DFT results

compound, symmetry, functional, "near-Fermi-level density of states (DOS, window half-width ≈ 0.4 eV) [states/eV per atom]", shear modulus (VRH average) [GPa], isotropic Young's modulus in the Voigt–Reuss–Hill (VRH) scheme [GPa], elastic tensor component C11 [GPa], elastic tensor component C12 [GPa], elastic tensor component C13 [GPa]
Ti2PdGe2, P4/mbm, DFT (PBEsol), 0.678, 82.35, 209.6, 258.9, 112.4, 112.8